DFT results

calcium nickel ruthenium oxide (CaNi2RuO6) (space group R3), Al-for-Ru substitution (AlRu), 1/4 substitution / BEEF-vdW / density of states within about 0.4 eV of the Fermi energy: 0.571 states/eV per atom / spin polarisation in the vicinity of the Fermi level: -5.28 % / total magnetization of the cell: 9.255 μ_B / largest single-site spin moment (m_max): 1.130 μ_B
Sc4RhGa3 (space group P4/mmm), (110) surface, 9.3 Å film / DFT-r2SCAN / density of states within about 0.2 eV of the Fermi energy: 0.674 states/eV per atom
Pt5Se8Te2 (space group P-3m1), P substituting for Se (site 3 of 4), 1 in 24 / WC / density of states within about 0.4 eV of the Fermi energy: 0.307 states/eV per atom
orthorhombic YPdAl, (001) surface plane, t_film = 7.7 Å / HSE03 (remark: doubtful: it includes the strain energy of another functional's geometry) / surface energy σ: 1.50 J m⁻²
Zr4RuRh (space group P4/mmm), (101) surface, 9.4 Å film / optB88-vdW / vacuum work function: 3.31 eV
Co2Pd3Mn4 (space group C2/m) / DFT-PBEsol / magnetic moment: 1.87 μB per atom
lithium manganese antimonide (LiMnSb) (space group P4/nmm), S-for-Sb substitution (SSb), 1/8 substitution / SOGGA (remark: doubtful) / total magnetization of the cell: 0.002 μ_B / largest single-site spin moment (m_max): 3.852 μ_B
pyrite-type SnO2 (space group Pa-3), W substituting for Sn, 1 in 8 / DD-r²SCANH (remark: doubtful: the moment doesn't fit the electron count, so bands are partly filled on this k-mesh) / calculated largest Eg near the Fermi energy: 2.122 eV / calculated ε(lowest unoccupied) − ε(highest occupied): 0.000 eV / total magnetization of the cell: 1.75 μ_B / largest single-site spin moment (m_max): 1.340 μ_B [measured: undoped SnO2 (phase not stated): band gap 3.6 eV (macroscopic bulk)]
thallium manganese aluminum fluoride (TlMnAlF6) (space group P312) / r²SCAN+rVV10 / largest single-site spin moment (m_max): 4.426 μ_B
KNa2LaCl6 (space group R3), neutral Cl vacancy (site 2 of 2), 30-atom cell / SCAN / total magnetization of the cell: 1 μ_B / largest single-site spin moment (m_max): 0.231 μ_B
cesium ruthenium oxide (Cs4RuO4) (space group I4/m), (001) surface plane, t_film = 8.8 Å / BEEF-vdW (remark: not the ground state) / IP: 2.18 eV
PdPS (space group P213), (001) surface plane, t_film = 5.8 Å / DFT-r2SCAN (remark: doubtful: it includes the strain energy of another functional's geometry) / surface energy σ: 0.45 J m⁻²